DFT results

Calculations on the point defect Ni(Si) in tetragonal iron disilicide (space group P4/mmm) (1 in 16) with GGA-PBEsol yield a density of states within about 0.4 eV of the Fermi energy of 0.399 states/eV per atom.

With GGA-PBEsol, we obtain for tetragonal Y2Cu8Al3Ga intermetallic (space group P-4m2) a density of states within about 0.4 eV of the Fermi energy of 0.354 states/eV per atom and an alloy formation enthalpy from the I4/mmm parent compounds YCu4Al2 and YCu4Ga2 of -4.073 meV/atom.

Calculations on the point defect Zn(Ga) in tetragonal Mg5GaSn intermetallic (space group P4/mmm) (1 in 8) with HSE (remark: doubtful) yield a density of states within about 0.4 eV of the Fermi energy of 0.233 states/eV per atom.

With r2SCAN+D3(BJ)-ATM, we obtain for the point defect Va(Zn)^{×} (site 2 of 3) in orthorhombic Ca6Zn5Sn intermetallic (space group Immm) (24-atom cell) a density of states within about 0.4 eV of the Fermi energy of 0.514 states/eV per atom.